Computed values

Q: What does r2SCAN + T-matrix and Boltzmann transport give for a substitutional P impurity at the Al site (P_Al) in wurtzite AlN (charge +2, no free-carrier scattering, 1e20 defects/cm³) (remark: this method missed its lab check on dopants that give free carriers; the defect's scattering is probably a little low)?
A: The average phonon-defect relaxation rate 1/τ at 2 THz, force-constant change only is 0.041 ns⁻¹, the average phonon-defect relaxation rate 1/τ at 3 THz, force-constant change only is 0.29 ns⁻¹, the average phonon-defect relaxation rate 1/τ at 4 THz, force-constant change only is 1.2 ns⁻¹, the average phonon-defect relaxation rate 1/τ at 6 THz, force-constant change only is 10 ns⁻¹, the average phonon-defect relaxation rate 1/τ at 8 THz, force-constant change only is 55 ns⁻¹ and the average phonon-defect relaxation rate 1/τ at 12 THz, force-constant change only is 69 ns⁻¹.

Q: What does HISS give for an O vacancy near the interface of amorphous HfO2 on one-layer WSe2 (2.0 Å into the amorphous HfO2 from interface 1, total charge 0, reaction: the O vacancy + H2 → 2 H on its cations) (remark: one path at one site in one model; the start was held apart, and is no minimum; the H2 is bound to the site; a doubtful saddle; no saddle lies above both ends; not checked against measurements)?
A: The activation energy of the forward reaction is 0.00 eV.

Q: What does HSE06 on r2SCAN geometries give for an In atom (bonded to 6 O; 2.66 Å from the defect) at interstitial H (charge +1; as a hydroxyl; nearest metals Ga at 2.4 Å, In at 2.7 Å, Ga at 2.8 Å, In at 2.8 Å and In at 2.8 Å) in a-InGaZnO (In:Ga:Zn = 4:2:3) (remark: such values missed their lab check, which had only other elements; a learned potential made the glass)?
A: The C_Q (e²qQ/h) of ¹¹⁵In is -153 MHz.

Q: What does B2GP-PLYP-D3(BJ)//ωB97X-D3(BJ) give for the gas-phase dissociation MoCp2(OH) → MoCp2 + OH (remark: not checked against measurements)?
A: The 0 K bond dissociation energy is 3.23 eV.

Task: estimate the r2SCAN+rVV10 result for GaF3 adsorbed on bare Cu(111) (coverage 1.14 per nm², intact) (remark: this method missed its lab check).
Answer: binding energy to the surface (negative if bound) -1.82 eV

Task: estimate the r2SCAN with a full core hole result for an O atom (neighbours In at 2.06 Å (which has 6 O), In at 2.14 Å (5 O), In at 2.16 Å (6 O), In at 2.42 Å (6 O)) in a-InGaZnO4 at a low density of 5.53 g/cm³ (defect-free, quenched sample 4, 1 eV broadening, energy scale calibrated to ZnO's measured peak) (remark: not checked against measurements; a learned potential made the glass).
Answer: O K-edge XAS peak cross-section (1st of 4 peaks) 1.14 Mb, O K-edge absorption cross section at the 2nd of 4 peaks 0.63 Mb, σ_peak (O K-edge XAS, peak 3 of 4) 0.66 Mb and oxygen K-edge X-ray absorption cross section at peak 4 of 4 0.56 Mb

Q: What does LDA give for Al,Sc-codoped m-ZrO2 (P21/c), 3.12% Al and 3.12% Sc per cation site, compensating V_O on 1.56% of O sites (stress-free, one quasi-random Zr30AlScO63 cell) (remark: not checked against measurements)?
A: The shortest pseudocubic lattice parameter is 5.087 angstrom, the median of the three pseudocubic lattice parameters is 5.162 angstrom and the longest pseudocubic lattice constant is 5.227 angstrom.

Task: estimate the ωB97M-V//ωB97X-D3(BJ) result for gaseous MoOCl(OH) (name: chloro(hydroxo)oxomolybdenum) (remark: the singlet is spin-contaminated, so the true gap may differ much).
Answer: ΔE_elec(singlet − triplet) 0.22 eV